Calculated properties

- rhombohedral intermetallic W4Mo3 [No. 166]: AM05 density of states within about 0.2 eV of the Fermi level 0.513 states/eV per atom
- orthorhombic intermetallic Ni3AuCu2Sn2 [No. 38], +2% uniaxial strain along [001]: r²SCAN density of states within about 0.2 eV of the Fermi level 0.531 states/eV per atom, energy relative to the unstrained cell 1.643 meV/atom, uniaxial stress, positive in tension 2.027 GPa
- V5Pd [C2/m]: optPBE-vdW density of states within about 0.2 eV of the Fermi level 0.963 states/eV per atom
- ZrRh4Ga3 [R-3m]: LDA density of states within about 0.2 eV of the Fermi level 0.581 states/eV per atom
- trigonal lithium copper fluoride (LiCu2F6) [No. 150]: r²SCAN density of states within about 0.2 eV of the Fermi level 0.246 states/eV per atom, spin polarisation near the Fermi level -100 %, largest spin moment on one atom 1.013 μB
- Mn2Fe5Pt [P4mm]: r²SCAN (remark: doubtful: the cell isn't fully relaxed) density of states within about 0.2 eV of the Fermi level 0.840 states/eV per atom, spin polarisation near the Fermi level -40.20 %, largest spin moment on one atom 3.680 μB
- monoclinic PbPt2S3Se3 [No. 8]: r2SCAN+rVV10 density of states within about 0.2 eV of the Fermi level 0.090 states/eV per atom
- C15 TaCo2: LAK density of states within about 0.2 eV of the Fermi level 0.920 states/eV per atom, spin polarisation near the Fermi level -25.12 %, largest spin moment on one atom 1.681 μB